[DFT-LDA] hexagonal intermetallic Zr₃Au₃Cu₂ (#189), point defect Hf_Zr, 1/9 substitution: density of states N(E) averaged over approximately EF ± 0.4 eV = 0.909 states/eV per atom
[hybrid DFT (HSE06)] tetragonal ScMnRuSi₂ (scandium manganese ruthenium silicide) (#119): density of states N(E) averaged over approximately EF ± 0.4 eV = 0.308 states/eV per atom, degree of spin polarisation around EF = 5.18 %, highest spin magnetic moment among all atomic sites = 3.584 μ_B
[HISS] tetragonal MnMg₄STe₄ (#82), (100) surface plane, 14.7 Å thick layer: magnetic moment per atom = 0.50 μB per atom
[HISS] monoclinic CaPdGa₂Si (calcium palladium gallium silicide) (#5): volume = 18.2 Å³/atom
[r2SCAN+SOC] orthorhombic intermetallic Ni₆AuIn₃Sn₂ (#25), point defect Ga_Sn (site 1 of 2), 1/4 substitution: density of states N(E) averaged over approximately EF ± 0.4 eV = 0.616 states/eV per atom
[DFT (r2SCAN)] orthorhombic intermetallic CaPdCd (#62), point defect V_Ca[0], 24-atom supercell, elemental reference states: E_form = 2.68 eV
[evGW0@r2SCAN] rhombohedral HfGe₂Si₃N₈ (#166): calculated maximum bandgap in the neighbourhood of the Fermi energy = 2.401 eV, calculated energy gap between occupied and unoccupied states = 2.401 eV
[hybrid DFT (HSE06)] tetragonal Fe₂CoB₂ (iron cobalt boride) (#127), (101) surface plane, 7.6 Å thick layer (remark: doubtful): electron work function = 4.30 eV
[rVV10] orthorhombic AgNCO (#63), point defect Cl_O, 12.5% Cl substitution (remark: doubtful: the moment doesn't fit the electron count, so bands are partly filled on this k-mesh): total magnetic moment per cell = 0.832 μ_B, highest spin magnetic moment among all atomic sites = 0.160 μ_B
[TM] Ti4GaAlN2 (P-6m2), neutral Ti vacancy (site 1 of 2), 32-atom cell, from the pure elements (remark: doubtful: it includes the strain energy of another functional's geometry): E_form = 3.90 eV
[DFT (PBEsol)] rhombohedral Fe₃Ge₂ (iron germanide) (#166), (101̄1) surface plane, 8.3 Å thick layer: electron work function = 4.70 eV
[WC] KNa7O4 (P3m1) (remark: doubtful: it includes the strain energy of another functional's geometry): enthalpy of mixing ΔH_mix from the P3̄m1 end members Na₂O and K₂O = -1.852 meV per atom
[DFT (PBEsol)] orthorhombic In₂SnGeP₄ (#42): density of states N(E) averaged over approximately EF ± 0.4 eV = 0.173 states/eV per atom
[r2SCAN+D3(BJ)] trigonal Pt₂Ta₂Se₅Te₃ (#156): cell parameter a = 3.694 Å, unit cell dimension c = 24.37 Å
[MS-B86bl] GdRuO4 (P21/c) (remark: not the ground state): density of states N(E) averaged over approximately EF ± 0.4 eV = 0.505 states/eV per atom, degree of spin polarisation around EF = 8.22 %, highest spin magnetic moment among all atomic sites = 6.810 μ_B
[hybrid DFT (HSE06)] tetragonal intermetallic NiRh₃Ag₂Cu₆ (#107) (remark: doubtful: it includes the strain energy of another functional's geometry): formation energy = 0.07 eV/atom
[LDA+SOC] tetragonal Y₂TeSe (#99), (110) surface plane, 5.8 Å thick layer: density of states N(E) averaged over approximately EF ± 0.2 eV = 0.490 states/eV per atom
[DFT (r2SCAN)] rhombohedral Mn₄CoTe₆ (manganese cobalt telluride) (#148) (remark: doubtful): volume = 24.8 Å³/atom
[DFT (r2SCAN)] intermetallic Fe₂CoPt₃, film, in (010) orientation,, thickness ≈ 11 Å, indexed as {110} in the underlying tetragonal cell: electron work function = 4.86 eV
[DFT (r2SCAN)] hexagonal intermetallic V₂FePt₆ (#189), neutral vanadium antisite on the Pt site (12-fold site), 27-atom supercell, elemental reference states (remark: not the ground state; doubtful: it includes the strain energy of another functional's geometry): E_form = -0.33 eV
[DFT-LDA] NbRhSb (F-43m), (110) surface, 10.9 Å film: calculated energy band gap = 0.00 eV
[DFT (r2SCAN)] CoC₄N₂H₄Cl₂, point defect As_C in a sheet, 1/8 substitution (remark: doubtful: the run may have ended in a false, metastable or unconverged electronic or spin state): IP = 4.55 eV
[PET-MAD-S 1.6 (machine-learned potential)] tetragonal intermetallic Sr₈Pd₅Au (#82): formation energy = -0.54 eV/atom
[WC] TiSi2-type titanium digermanide: calculated energy band gap = 0.00 eV; vs measured: band gap 0 eV (metallic, no gap)
[DFT (PBEsol)] triclinic Ti₈Ta₂C₅ (titanium tantalum carbide) (#2), point defect V_Ti[0] (site 2 of 4), 30-atom host supercell: density of states N(E) averaged over approximately EF ± 0.4 eV = 0.660 states/eV per atom
[DFT (r2SCAN)] tetragonal ScRh₂Si (scandium rhodium silicide) (#139): calculated energy band gap = 0.00 eV
[DFT (PBEsol)] tetragonal La₂NBi (#129), (100) surface plane, 9.5 Å thick layer: IP = 2.96 eV
[DFT (r2SCAN)] thortveitite-type indium digermanate (#12), point defect Ta_In, 25% Ta substitution: cell parameter a = 7.103 Å, unit cell dimension c = 4.874 Å, ⟨dNN⟩ (dopant site, 6-fold coordination) = 2.005 Å, volume change per atom = 4.111 %
[DFT (r2SCAN)] NbGe2 (P3212), Pt substituting for Ge, 1 in 18: ΔE_sub = 0.14 eV
[hybrid DFT (HSE06)] WMnNi2 (I4/mmm) (remark: doubtful: it includes the strain energy of another functional's geometry): formation energy = 0.24 eV/atom
[SOGGA11] trigonal intermetallic Ag₃In₄Sn (#156), point defect In_Sn[0], 32-atom host supercell (remark: doubtful): density of states N(E) averaged over approximately EF ± 0.4 eV = 0.361 states/eV per atom
[mBEEF] tetragonal intermetallic Ta₅WRu₄ (#123), (101) surface plane, 9.4 Å thick layer: calculated energy band gap = 0.00 eV